Simulation summary

| Formula | System | Functional | Remark | Size of the quadrupole coupling C_Q of ¹⁷O (mean over the 6 sites where it's bonded to 1 In, 1 Ga and 1 Zn) [MHz] |
|---|---|---|---|---|
| low-density a-InGaZnO₄ model with ρ = 4.75 g·cm⁻³ | O atom (of those within 4 Å) whose 1s level changes most at an O vacancy (charge 0) | DFT-r2SCAN | such values missed their lab check; a learned potential made the glass; some sites aren't minima in HSE06; some sites include a lasting rearrangement of the glass | 5.18 |